DFT results

Q: What does ωB97X-D3(BJ) give for the reactant complex of the gas-phase reaction Hf(CH3)2Cp2 + Si(OH)(OSiH3)3 → Hf(OSi(OSiH3)3)(CH3)Cp2 + CH4 (singlet; second reactant: a molecular model of a lone silanol; surface modeled: silica)?
A: The entropy change from the isolated reactants at 298 K and 1 bar is -199.4 J/(mol K) and the Hirshfeld group charge Q of the atoms originating from the first reactant is 0.05 e.

Q: What does r2SCAN+rVV10 with PBEsol's Born charges and ε∞ give for hafnium-alloyed rutile TiO2 containing 1 Hf in place of Ti per 8 formula units ((110) film clamped to the lattice of RuO2, space group Cm, the ideal rutile cell's axes a ≤ b, single domain at 0 K and fixed strain) (remark: this method missed its lab check; functionals disagree on how polar it is; for one orientation of the dopants; seems to include a switch that may be irreversible; the cell is polar, so this may be a frozen ferroelectric's response; its symmetry isn't settled; r2SCAN+rVV10 missed a lab check of how strain shifts anatase's soft mode; undoped rutile TiO2 comes out much too soft)?
A: The induced out-of-plane polarisation at a field of 1 MV/cm, in the softer sense is 31.59 μC/cm2 and the ESD (1 MV/cm, field normal to film, softer sense) is 7.65 J/cm³.